First-principles data

[r2SCAN with HSE06 band edges] MgZnO2 (space group Pmc21), Y on Zn's site, an ordered alloy, in the growth that favours it most, with chemical potentials relative to the elements of -4.76 eV for Y and 0 eV for Zn (remark: the host itself is unstable; the chemical potentials are unsure; not checked against measurements): defect formation energy ΔHD,q (q = +1, EF = EV) = -1.84 eV, defect formation energy with EF halfway between the VBM and CBM = 0.09 eV
[r2SCAN+rVV10 with HSE06 band edges] 3R-MoS2 (space group R3m), interstitial W, in the growth that favours it most, with chemical potentials relative to the elements of 0 eV for W (remark: a lower state may be missing; the defect may not keep this charge in a larger cell; not checked against measurements): defect formation energy ΔHD,q (q = -2, EF = EV) = 7.20 eV
[r2SCAN+rVV10 with HSE06 band edges] triclinic Ge4Se3S (space group P-1, No. 2), calcium dopant on a germanium site, ordered alloy, site 2i, 1 × S + 2 × Se at ⟨d⟩ = 2.53 Å, defect-favouring growth conditions, Δμ(Ca) = -4.42 eV and Δμ(Ge) = 0 eV vs. the elements (remark: not converged with the cell's size; not checked against measurements): defect formation energy ΔHD,q (q = 0, EF = EV) = 0.78 eV, defect formation energy with EF halfway between the VBM and CBM = 0.78 eV
[r2SCAN+rVV10 with HSE06 band edges] GaAlSb2 (space group P-4m2), B on Al's site, an ordered alloy, in the growth that favours it most, with chemical potentials relative to the elements of 0 eV for B and -0.48 eV for Al (remark: not checked against measurements): defect formation energy ΔHD,q (q = 0, EF = EV) = 1.41 eV, defect formation energy with EF halfway between the VBM and CBM = 1.41 eV
[r2SCAN with HSE06 band edges] MgZn3Se4 (space group P-43m), interstitial H, an ordered alloy, in the growth that favours it most, with chemical potentials relative to the elements of -0.71 eV for H (remark: a lower state may be missing; not checked against measurements): defect formation energy ΔHD,q (q = +1, EF = EV) = 0.56 eV, defect formation energy ΔHD,q (q = -1, EF = EV) = 4.04 eV, defect formation energy with EF halfway between the VBM and CBM = 1.88 eV
[r2SCAN with HSE06 band edges + a hydrogenic model with r2SCAN's band mass] luzonite AlGa3As4, germanium dopant on a gallium site, ordered alloy, at the chemical-potential limit that minimizes the defect formation energy, μ_Ge = -0.05 eV and μ_Ga = -0.83 eV referenced to the elements (remark: not checked against measurements): defect formation energy ΔHD,q (q = 0, EF = EV) = 1.23 eV
[r2SCAN with HSE06 band edges] B3 AlP, palladium dopant on an aluminum site, dopant-favourable growth limit, (Δμ_Pd, Δμ_Al) = (-0.74, -1.12) eV with respect to the elements (remark: not checked against measurements): defect formation energy ΔHD,q (q = +1, EF = EV) = 1.88 eV, defect formation energy ΔHD,q (q = 0, EF = EV) = 2.56 eV, defect formation energy ΔHD,q (q = -1, EF = EV) = 3.79 eV, defect formation energy ΔHD,q (q = -2, EF = EV) = 5.89 eV, defect formation energy with EF halfway between the VBM and CBM = 2.56 eV
[HSE06 hybrid DFT] Mg3CdTe4 (space group P-43m), Na on Cd's site, an ordered alloy, with the pure elements as reservoirs (remark: not converged with the cell's size; a lower state may be missing; not checked against measurements): defect formation energy ΔHD,q (q = 0, EF = EV) = 1.06 eV
[HSE06 hybrid DFT] fluorite CaF2, selenium dopant on a fluorine site, using elemental reference phases for the atomic chemical potentials (remark: an unsure finite-size correction; not checked against measurements): defect formation energy ΔHD,q (q = +5, EF = EV) = -5.15 eV
[HSE06 hybrid DFT] cubic Al4Sb3As (space group P-43m, No. 215), boron dopant on an antimony site, ordered compound, μi set to the pure elements (remark: not converged with the cell's size; not checked against measurements): defect formation energy ΔHD,q (q = -1, EF = EV) = 3.58 eV
[r2SCAN+rVV10 with HSE06 band edges + a hydrogenic model with r2SCAN's band mass] cubic indium aluminum arsenide (In3AlAs4) (space group P-43m, No. 215), beryllium dopant on an aluminum site, ordered alloy, at the chemical-potential limit that minimizes the defect formation energy, μ_Be = -0.11 eV and μ_Al = -0.92 eV referenced to the elements (remark: not checked against measurements): defect formation energy ΔHD,q (q = 0, EF = EV) = 0.80 eV
[r2SCAN+rVV10 with HSE06 band edges] zinc-blende GaSb (space group F-43m), Ca on Ga's site, in the growth that favours it most, with chemical potentials relative to the elements of -2.2 eV for Ca and -0.42 eV for Ga (remark: an unsure finite-size correction; not checked against measurements): defect formation energy ΔHD,q (q = -1, EF = EV) = 2.38 eV, defect formation energy with EF halfway between the VBM and CBM = 1.94 eV